Calculated properties

compound, space group, system, theory, remark, result
Ta2Nb4C3, C2/m, "C2/m ordering, 44% unlike pairs", WC, -, average DOS within approximately ±0.2 eV of the Fermi level 0.332 states/eV per atom
NaLaAg2Zn2, Cm, "uniaxial [010] strain of +1.6%, laterally clamped", PBEsol, -, average DOS within approximately ±0.2 eV of the Fermi level 0.602 states/eV per atom; energy relative to the unstrained structure 1.289 meV per atom; uniaxial stress (tension positive) 1.516 GPa
SbAlP2, R3m, -, r2SCAN, doubtful, average DOS within approximately ±0.2 eV of the Fermi level 0.069 states/eV per atom
WC-type NbN, P-6m2, "uniaxial [0001] strain of +2%, laterally clamped", LDA+SOC, -, average DOS within approximately ±0.2 eV of the Fermi level 0.110 states/eV per atom
CdMnTe2, P-3m1, -, PBE, not the ground state, average DOS within approximately ±0.2 eV of the Fermi level 0.307 states/eV per atom; ⟨vF⟩ 3.630 10⁵ m/s; spin polarization ratio near the Fermi energy 12.17 %; maximum spin magnetic moment on a single atom 4.207 μB
TiPt2S6, P-3m1, -, r2SCAN+rVV10, -, average DOS within approximately ±0.2 eV of the Fermi level 0.145 states/eV per atom
MoReSe4, P-6m2, -, vdW-DF, -, average DOS within approximately ±0.2 eV of the Fermi level 0.567 states/eV per atom; spin polarization ratio near the Fermi energy 18.57 %; maximum spin magnetic moment on a single atom 0.420 μB
Sn, Fm-3m, uniaxial [111] strain of -1.2%, r2SCAN, -, average DOS within approximately ±0.2 eV of the Fermi level 0.494 states/eV per atom; ⟨vF⟩ 15.99 10⁵ m/s